Simulation summary

diamond cubic Si in Fd-3m, Tc on Si's site, charge 0, spin 1/2, about D2d symmetry
functional: DD-PBE0 on HSE06 geometries
summed spin population Σρ(Si): 0.14 electrons
summed spin population Σρ(Tc): 0.86 electrons